First-principles data

When chalcopyrite CuGaSe2 (space group I-42d) (-0.5% uniaxial strain along [001]) is calculated with PET-OMAD-S+D3(BJ) (machine-learned potential), the lowest zone-center optical phonon frequency (negative if imaginary) is 54.82 cm^-1.
When ThIr₂Si₂ (space group P4/nmm) is calculated with SevenNet-0 (machine-learned potential), the lowest zone-center optical phonon frequency (negative if imaginary) is 45.43 cm^-1.
When In₂GaPAs₂ (space group P3m1) is calculated with RPBE, the lowest zone-center optical phonon frequency (negative if imaginary) is 42.15 cm^-1.
We ran SevenNet-l3i5 (machine-learned potential) on β-PbO2 (space group P42/mnm) (-1% uniaxial strain along [001]) and found that its lowest zone-center optical phonon frequency (negative if imaginary) is 65.69 cm^-1.
When Fe₂Co₄InSb (space group R3̄m) is calculated with DFT-PBE, the lowest zone-center optical phonon frequency (negative if imaginary) is 78.37 cm^-1.
We ran DFT-PBE on ZnCuO₂ (space group P4/mmm) and found that its lowest zone-center optical phonon frequency (negative if imaginary) is -269.8 cm^-1.
When Sc₂TaBiO₈ (space group I4̄) is calculated with PET-MAD-S 1.6 (machine-learned potential), the lowest zone-center optical phonon frequency (negative if imaginary) is -50.54 cm^-1.
When Mg₄TiSiO₈ (space group F4̄3m) is calculated with DFT-PBEsol, the lowest zone-center optical phonon frequency (negative if imaginary) is 183.9 cm^-1, the average high-frequency dielectric constant is 3.493, the directionally averaged long-wavelength refractive index is 1.869 and the birefringence Δn (ne − no) is 0.000.
We ran MACE-MPA-0 (machine-learned potential) on Ge₅Si (space group P3m1) ((112̄0)-plane biaxial strain: +1.5%) and found that its lowest zone-center optical phonon frequency (negative if imaginary) is 64.19 cm^-1.
We ran PET-OMAD-S (machine-learned potential) on Li₂SbNbO₆ (space group R3̄) and found that its lowest zone-center optical phonon frequency (negative if imaginary) is 101.0 cm^-1.
We ran MACE-MPA-0 (machine-learned potential) on alpha-LaC₂ and found that its lowest zone-center optical phonon frequency (negative if imaginary) is 257.9 cm^-1.
When TaWIr₂ (space group P4/mmm) is calculated with DFT-PBEsol, the lowest zone-center optical phonon frequency (negative if imaginary) is 101.1 cm^-1.
When TaNbP₂ (space group Imm2) ((001)-plane biaxial strain: +1%) is calculated with DFT-PBEsol, the lowest zone-center optical phonon frequency (negative if imaginary) is 158.4 cm^-1.
When HfSnO4 (space group Cmmm) (+1.2% uniaxial strain along [100]) is calculated with DFT-PBEsol, the lowest zone-center optical phonon frequency (negative if imaginary) is 117.8 cm^-1.
When α-Zr is calculated with RPBE, the lowest zone-center optical phonon frequency (negative if imaginary) is 75.45 cm^-1.
We ran DFT-PBEsol on CuAl₂ (space group I4/mmm) (in the RuAl₂ lattice) and found that its lowest zone-center optical phonon frequency (negative if imaginary) is 192.1 cm^-1.
When SnCSi₂O₈ (space group Immm) is calculated with MACE-MPA-0 (machine-learned potential), the lowest zone-center optical phonon frequency (negative if imaginary) is -540.7 cm^-1.
When theta-Al₂O₃ ((001)-plane biaxial strain: +2%) is calculated with DFT-PBEsol, the lowest zone-center optical phonon frequency (negative if imaginary) is 186.7 cm^-1.
When rock-salt ZrC (space group Fm-3m) (+1.5% uniaxial strain along [001]) is calculated with DFT-PBE, the lowest zone-center optical phonon frequency (negative if imaginary) is 374.4 cm^-1.
When NbW₃AlN₅ (space group P3m1) is calculated with MACE-MPA-0 (machine-learned potential), the lowest zone-center optical phonon frequency (negative if imaginary) is 25.90 cm^-1.
When BaCuAlH₆ (space group F4̄3m) is calculated with PET-OMat-S (machine-learned potential), the lowest zone-center optical phonon frequency (negative if imaginary) is 104.1 cm^-1.
When CaCo₂Se₄ (space group Fd3̄m) is calculated with DFT-PBEsol, the lowest zone-center optical phonon frequency (negative if imaginary) is 61.61 cm^-1.
When zincblende SiC (-1.5% axial strain in the [001] direction) is calculated with DFT-PBE, the lowest zone-center optical phonon frequency (negative if imaginary) is 778.9 cm^-1.
When hexagonal perovskite RbNiCl₃ (-3% (0001) biaxial strain, out-of-plane dimension fixed) is calculated with DFT-PBEsol, the lowest zone-center optical phonon frequency (negative if imaginary) is 48.88 cm^-1.